Relaxed structures from a DFT study of these cases:
- a 2-atom Ta cluster on monolayer 1T-PtSe2
- a single Ta adatom on monolayer 1T-PtSe2
- a 3-atom Ta cluster on monolayer 1T-PtSe2

They can include metastable forms and reference structures, such as a clean host or a free molecule. Learned potentials proposed many of the starting structures, and made any amorphous part.

A slab (Pt16Se32Ta, net moment 1 μB), relaxed in r2SCAN+rVV10:
49
Lattice="14.7368 0 0 7.3684 12.7624 0 0 0 21.2" pbc="T T F"
Se 16.579 5.514 1.806
Se 13.065 11.601 1.806
Se 20.092 11.6 1.806
Se 14.73 8.504 1.91
Se 18.428 8.504 1.91
Se 16.579 11.707 1.91
Se 3.672 2.12 2.034
Se 7.362 2.138 1.972
Se 11.059 2.138 1.972
Se 14.749 2.119 2.035
Se 5.533 5.306 1.972
Se 9.21 5.318 1.969
Se 12.888 5.306 1.972
Se 7.382 8.508 1.972
Se 11.039 8.508 1.972
Se 9.21 11.714 2.035
Pt 16.579 9.572 3.221
Pt 5.532 3.194 3.325
Pt 9.21 3.192 3.296
Pt 12.889 3.194 3.325
Pt 16.579 3.287 3.321
Pt 7.37 6.38 3.296
Pt 11.051 6.38 3.296
Pt 14.737 6.397 3.258
Pt 18.42 6.396 3.258
Pt 9.21 9.566 3.325
Pt 12.908 9.565 3.258
Pt 20.249 9.565 3.258
Pt 11.135 12.714 3.321
Pt 22.021 12.714 3.322
Pt 14.749 12.754 3.258
Pt 18.408 12.754 3.258
Ta 1.842 1.064 4.421
Se 5.567 1.039 4.637
Se 12.854 1.04 4.638
Se 9.21 1.06 4.615
Se 3.684 4.302 4.637
Se 7.374 4.258 4.628
Se 11.047 4.258 4.628
Se 14.738 4.301 4.637
Se 5.524 7.446 4.615
Se 9.21 7.438 4.628
Se 12.897 7.446 4.615
Se 16.579 7.463 4.57
Se 7.327 10.612 4.638
Se 11.094 10.612 4.637
Se 14.752 10.626 4.57
Se 18.405 10.626 4.57
Se 1.848 1.065 6.714

A slab (Pt16Se32Ta, net moment 1 μB), relaxed in PBEsol:
49
Lattice="14.8016 0 0 7.4008 12.8186 0 0 0 21.2933" pbc="T T F"
Se 16.652 5.545 1.855
Se 13.128 11.649 1.855
Se 20.176 11.649 1.855
Se 7.397 2.147 2.021
Se 11.105 2.147 2.021
Se 5.558 5.333 2.021
Se 9.251 5.341 2.019
Se 12.944 5.332 2.021
Se 7.412 8.544 2.021
Se 11.09 8.543 2.021
Se 14.799 8.544 1.957
Se 18.505 8.544 1.957
Se 16.652 11.754 1.957
Se 3.693 2.132 2.062
Se 14.809 2.132 2.063
Se 9.251 11.759 2.062
Pt 16.652 9.614 3.244
Pt 5.554 3.207 3.338
Pt 9.251 3.207 3.318
Pt 12.948 3.207 3.338
Pt 16.652 3.306 3.312
Pt 7.403 6.408 3.318
Pt 11.099 6.408 3.318
Pt 14.802 6.427 3.279
Pt 18.502 6.427 3.279
Pt 9.251 9.61 3.338
Pt 12.967 9.605 3.279
Pt 20.337 9.605 3.28
Pt 11.189 12.768 3.312
Pt 14.817 12.81 3.28
Pt 18.487 12.81 3.28
Pt 22.115 12.768 3.313
Ta 1.85 1.068 4.382
Se 5.586 1.042 4.616
Se 12.916 1.042 4.616
Se 9.251 1.066 4.608
Se 3.695 4.317 4.616
Se 7.403 4.274 4.617
Se 11.099 4.274 4.617
Se 14.807 4.317 4.616
Se 5.548 7.479 4.608
Se 9.251 7.475 4.617
Se 12.954 7.479 4.607
Se 16.652 7.495 4.563
Se 7.36 10.665 4.616
Se 11.142 10.665 4.616
Se 14.817 10.673 4.563
Se 18.486 10.673 4.564
Se 1.853 1.069 6.679

A slab (Pt16Se32Ta, net moment 1 μB), relaxed in rev-vdW-DF2:
49
Lattice="14.8747 0 0 7.4374 12.8819 0 0 0 21.3984" pbc="T T F"
Se 16.734 5.569 1.836
Se 13.19 11.707 1.836
Se 20.278 11.708 1.837
Se 14.872 8.587 1.939
Se 18.595 8.587 1.939
Se 16.734 11.81 1.939
Se 7.433 2.159 2.003
Se 11.161 2.158 2.004
Se 5.586 5.358 2.003
Se 9.297 5.367 2.001
Se 13.008 5.357 2.003
Se 7.449 8.587 2.003
Se 11.144 8.587 2.003
Se 3.711 2.143 2.053
Se 14.881 2.143 2.053
Se 9.296 11.816 2.054
Pt 9.297 3.223 3.331
Pt 16.734 3.317 3.343
Pt 7.439 6.44 3.331
Pt 11.154 6.44 3.331
Pt 14.875 6.458 3.291
Pt 18.594 6.458 3.291
Pt 13.03 9.653 3.292
Pt 16.734 9.661 3.263
Pt 20.438 9.653 3.292
Pt 11.239 12.834 3.341
Pt 22.229 12.834 3.343
Pt 14.889 12.873 3.291
Pt 18.578 12.873 3.292
Pt 5.583 3.224 3.356
Pt 13.01 3.223 3.356
Pt 9.297 9.654 3.357
Ta 1.86 1.073 4.435
Se 16.734 7.528 4.608
Se 14.887 10.728 4.608
Se 18.581 10.727 4.608
Se 5.617 1.047 4.666
Se 12.975 1.047 4.666
Se 9.296 1.071 4.653
Se 3.715 4.341 4.666
Se 7.442 4.296 4.663
Se 11.151 4.297 4.663
Se 14.878 4.341 4.666
Se 5.576 7.516 4.653
Se 9.297 7.508 4.664
Se 13.018 7.515 4.652
Se 7.395 10.714 4.666
Se 11.198 10.715 4.666
Se 1.862 1.075 6.743
